Computed values

Crystal, System, Theory, Remark, Saddle-point energy with respect to the gaseous reactant [eV]
reaction MoCp(CO)2(NO)* → MoCp(CO)2* + NO* on Mo(321) precovered with 10.8 NH per nm², 1.67 nm² cell, r²SCAN+rVV10//rev-vdW-DF2, "the same calculation in rev-vdW-DF2 missed its lab check on clean surfaces' barriers; the barrier may be far too high, as the path may not begin at the reactant's lowest pose; only an estimate, as no saddle converged", -1.58
the reaction (CH3)2NNH2* → N(CH3)2* + NH2* on Ru(0001) precovered with 2.9 tmm per nm², "1.02 nm² cell, tmm: trimethylenemethane", rev-vdW-DF2, this method missed its lab check on clean surfaces' barriers; any barrier to entering the layer is left out, -0.02